Calculated properties

r²SCAN+rVV10 gives an inhibitor layer of CF3COOH (bound by CF3COOH + OH* → C2O2F3* + H2O) on amorphous HfO2 with 6.7 OH per nm² (1.19 nm² cell, 0.8 molecules per nm²) (remark: one patch of a glass that a learned potential made) a top of the occupied states of the slab on the absolute (vacuum) energy scale of -5.92 eV and a vacuum-referenced conduction band minimum (CBM) of the slab of -2.13 eV. ωB97M-V//ωB97X-D3(BJ) gives gaseous ZnEtPh (name: ethyl(phenyl)zinc) (remark: not checked against measurements; the ion is at best metastable) an electron affinity E(optimized neutral) − E(optimized anion) of -0.26 eV and an anion vertical detachment energy of 0.53 eV. LDA gives polar orthorhombic (Pca21) ZrO2 with Be on 3.12% of the cation sites and compensating vacancies on 1.56% of the O sites ((001) film at 0% biaxial strain, one quasi-random Zr31BeO63 cell, single domain, axis 1 the long one and 3 along the polarization as counted from fluorite) (remark: not checked against measurements) a piezoelectric strain coefficient d33,f of a clamped thin film, normal to the film plane of -5.89 pm/V. r²SCAN on r²SCAN+rVV10 geometries predicts that intact adsorbed SiH4 on Mo(110), with half a layer of O in threefold hollows (2×1) (coverage 0.89 per nm²) (remark: at best metastable, as a reacted form is lower) has a work function with the adsorbate present of 4.65 eV. PBE0-D3(BJ)/SMD//B3LYP-D4 gives the aqueous oxidation of the Si-H bond of SiH(SiH3)2-H (a cluster model of silicon) by H2O2 with HF (3 further explicit waters, etchant at 1 mol/L, its parts already together, one-step oxidation) (remark: this method missed its lab check; the change with temperature is unreliable; B3LYP-D4 and ωB97M-V disagree, so the saddle may be misplaced) a log10 of the reaction rate per bond in 1/s from the Eyring equation at 80 °C with the preassociated etchant complex at 1 M of -8.4. r²SCAN+rVV10 predicts that the reaction O-SiMe2(NMe2)* + H → O-SiMe(NMe2)(CH2)* + H2 (hydrogen abstraction by a radical; following O-H* + SiMe2(NMe2)2 → O-SiMe2(NMe2)* + HNMe2; the grafted Si is bonded to one O of the surface) on α-cristobalite SiO2(101) with 4.9 single silanols per nm² (1.63 nm² cell) (remark: not checked against measurements) has a reactant adsorption energy (negative if bound) of -0.10 eV, an energy of the separated products relative to the separated reactants of -0.15 eV, a reaction energy excluding product desorption (separated reactants to adsorbed products) of -0.22 eV and a desorption energy of the gas-phase product of 0.07 eV. r²SCAN predicts that a-InGaZnO (In:Ga:Zn = 2:1:1) with one O atom replaced by F (charge -1, as a fluoride ion, with two electrons trapped near it, with F bonded to Ga at 1.94 Å, In at 2.14 Å) (remark: a learned potential made the glass; in a larger cell the conduction band may take its electrons) has a harmonic wavenumber of the highest localised defect vibration (host immobilised) of 457 cm-1 and a net atomic charge of that F from Bader analysis of -0.81 e. PW6B95-D3(BJ)//ωB97X-D3(BJ) gives the product complex of the gas-phase ligand exchange Al(CH3CH(CH3)O)(CH3)2 + Zn(C2H5)2 → Al(CH3CH(CH3)O)(C2H5)(CH3) + Zn(C2H5)(CH3) (singlet) (remark: not checked against measurements) a ΔH_298 with respect to the isolated reactants of -91.1 kJ mol⁻¹.